{"compound": "interstitial O near the Ge(001)/Al2O3 interface", "system": "1.5 Å into the Ge from interface 2, the lower (001) face of Ge against Al2O3, bonded to 2 Ge at charge 0, bonded to 1 Al + 2 Ge at charge -2", "method": "TASK", "remark": "one site in one model; shallow levels aren't counted", "stable charge across the gap of Ge [e]": 0.00}